DFT results

Ge2CO6 [C2, monoclinic] (applied [010]–[100] shear of +4.5%) was studied in WC, where its average electron effective mass equals 0.55 m_e.

LaBiAl2O6 [P-3m1] was studied in revTPSS, where its average electron effective mass equals 0.44 m_e.

TiSiC2 [P63mc, hexagonal] (applied [1-100]–[0001] shear of +1.12%) was studied in PBE, where its average electron effective mass equals 0.38 m_e.

Sn3Si2GeO12 [P2, monoclinic] (at 2.5 GPa) was studied in r²SCAN, where its average electron effective mass equals 0.40 m_e.

Within PBE, Ba3Ti2SnO9 [Cmmm] (+2.4% uniaxial strain along [100], other dimensions held) is found to have an average electron effective mass of 2.46 m_e.

spinel CdAl2O4 (ε_[001] = -0.8%, uniaxial) was studied in PBEsol, where its average electron effective mass equals 0.30 m_e.

Within rVV10, ordered W0.5Mo0.5O3 [Pm, monoclinic] (biaxially strained by +1.5% in the (001) plane) (remark: doubtful) is found to have an average electron effective mass of 1.05 m_e.

AgPO3 [Fd-3m, cubic] was studied in r²SCAN, where its average electron effective mass equals 0.32 m_e.